Simulation summary

Q: What does r²SCAN+rVV10 give for orthorhombic V5Pt intermetallic (Cmmm, No. 65) (on the lattice of V5Ni)?
A: The N(E) within ~0.2 eV of EF is 0.751 states/eV per atom.

Q: What does PBEsol give for monoclinic Ti2TaMoC4 (titanium tantalum molybdenum carbide) (P2/m, No. 10)?
A: The N(E) within ~0.2 eV of EF is 0.361 states/eV per atom, the G_VRH is 215.4 GPa, the VRH Young's modulus is 524.4 GPa, the VRH Poisson's ratio is 0.217, the longitudinal sound velocity vl (polycrystalline) is 8.344 km/s and the polycrystalline transverse sound velocity is 5.016 km/s.